Crystal, Case, Theory, Result
P42/nmc tetragonal modification of HfO2, "clamped to the polar phase's (011) plane at 0% biaxial strain, in its own lowest orientation", r2SCAN+rVV10, effective coordination number of Hf 6.4; mean bond length of Hf 2.134 Å; effective coordination number of O 3.2; mean bond length of O 2.134 Å
Pca2₁ Hf0.5Zr0.5O2, "clamped to the polar phase's (111) plane at -1% biaxial strain, in its own lowest orientation, one quasi-random Hf16Zr16O64 cell", r2SCAN+rVV10, effective coordination number of Hf 6.8; mean bond length of Hf 2.126 Å; effective coordination number of Zr 6.8; mean bond length of Zr 2.139 Å; effective coordination number of O 3.4; mean bond length of O 2.131 Å